SrCa3O4 (space group R-3m) by rigid-ion Morse (force field) → atomic volume 14.4 A^3/atom